First-principles data

| crystal | symmetry | case | method | remark | result |
|---|---|---|---|---|---|
| Sb3GaN2As2 | Amm2, no. 38 | at the lattice parameters of In3GaN2As2 | r2SCAN+rVV10 | - | electronic DOS in a window of about ±0.2 eV centered on the Fermi energy 0.401 states/eV per atom |
| Ru2Al3 | I4/mmm, no. 139 | uniaxially strained by -1% along [100] | r2SCAN+rVV10+SOC | - | electronic DOS in a window of about ±0.2 eV centered on the Fermi energy 0.251 states/eV per atom; E_strained − E_unstrained 1.171 meV/atom; axial stress under uniaxial loading (tensile positive) -2.928 GPa |
| Tl4SbPBi2 | I-4, no. 82 | - | PBEsol | - | electronic DOS in a window of about ±0.2 eV centered on the Fermi energy 0.176 states/eV per atom |
| MgHf3C | Pm-3m, no. 221 | at the lattice parameters of MgTi3C | r2SCAN | - | electronic DOS in a window of about ±0.2 eV centered on the Fermi energy 0.354 states/eV per atom; directionally averaged bare plasma frequency 4.528 eV; product of resistivity and electron mean free path, averaged over directions 14.46 10⁻¹⁶ Ω m² |
| CaCu2AlS4 | I-42m, no. 121 | at the lattice parameters of CaAg2AlS4 | PBEsol | doubtful: the average over energy may be far from the value at the Fermi level itself, and can even change the other way | electronic DOS in a window of about ±0.2 eV centered on the Fermi energy 0.355 states/eV per atom |
| Ta2CSn | R-3m, no. 166 | - | PBEsol | - | electronic DOS in a window of about ±0.2 eV centered on the Fermi energy 0.563 states/eV per atom; ⟨v_F⟩ 5.433 10⁵ m/s; C11 290.3 GPa; C12 131.7 GPa; C13 129.5 GPa; C33 278.4 GPa |
| Pb3Ge2Si | Imm2, no. 44 | at the lattice parameters of Sn3Ge2Si | PBEsol | - | electronic DOS in a window of about ±0.2 eV centered on the Fermi energy 0.106 states/eV per atom |
| Hf2TiTe6 | P-3m1, no. 164 | - | optB88-vdW | - | electronic DOS in a window of about ±0.2 eV centered on the Fermi energy 0.387 states/eV per atom |
| Ta5Mo | C2/m, no. 12 | at the lattice parameters of V5Mo | r2SCAN+rVV10 | - | electronic DOS in a window of about ±0.2 eV centered on the Fermi energy 0.804 states/eV per atom |
| TiPS | Immm, no. 71 | - | MS0 | - | electronic DOS in a window of about ±0.2 eV centered on the Fermi energy 0.163 states/eV per atom |
| ordered CdSe0.8Te0.2 | R-3m, no. 166 | - | HSE06 | - | electronic DOS in a window of about ±0.2 eV centered on the Fermi energy 0.091 states/eV per atom |
| Cu2Ga3 | P-3m1, no. 164 | - | AM05 | - | electronic DOS in a window of about ±0.2 eV centered on the Fermi energy 0.378 states/eV per atom |
| ordered HfSi0.5Ge0.5 | Amm2, no. 38 | at the lattice parameters of Ti2SiGe | HSE06 | - | electronic DOS in a window of about ±0.2 eV centered on the Fermi energy 0.176 states/eV per atom |
| La2ZnGa3Al4 | P-4m2, no. 115 | - | vdW-DF-C09 | - | electronic DOS in a window of about ±0.2 eV centered on the Fermi energy 0.426 states/eV per atom |
| TaRh2B4 | Immm, no. 71 | - | HSE06 | - | electronic DOS in a window of about ±0.2 eV centered on the Fermi energy 0.173 states/eV per atom |
| CoPbF6 | R-3 | - | PBEsol | - | electronic DOS in a window of about ±0.2 eV centered on the Fermi energy 0.761 states/eV per atom; DOS spin polarization near E_F -81.52 %; Voigt–Reuss–Hill shear modulus 16.60 GPa; E_VRH 31.18 GPa; C11 27.68 GPa; C12 -13.27 GPa |